Simulation summary

Au$_2$Pd$_6$Pt (C2/m, monoclinic) by r²SCAN (remark: metallic, and in good metals electrons carry most of the heat) -> B/G 3.64, v$_l$ 4.16 km s⁻¹, transverse sound velocity 1.87 km s⁻¹, Debye sound velocity v$_D$ 2.10 km s⁻¹, θ$_{Debye}$ 251 K, minimum lattice thermal conductivity κ$_{min}$ 0.71 W m-1 K-1
cadmium chloride (R-3m, rhombohedral) by r2SCAN+rVV10 shifted to the HSE06 gap -> direct absorption onset at α = 1 μm⁻¹ 5.17 eV, theoretical onset energy in excess of the band gap E$_g$ 0.25 eV, direct absorption onset at α = 10 μm⁻¹ 5.85 eV, direct optical absorption coefficient α at λ = 589 nm 0.00 per μm, maximum theoretical PV efficiency for a 0.5-micrometer-thick absorber (direct absorption only) 0.0 %
B$_6$Ni$_{12}$Y (R-3m, rhombohedral) by r²SCAN -> elastic stiffness C11 355 GPa, elastic stiffness C12 151 GPa, elastic stiffness C13 139 GPa, elastic stiffness C33 357 GPa, elastic stiffness C44 112 GPa, elastic stiffness C14 -22.1 GPa
As$_2$GaIn$_2$Ni$_7$ (C2/m, monoclinic) by r²SCAN -> real part of the relative permittivity at 633 nm -9.6, imaginary permittivity ε″ at 633 nm 20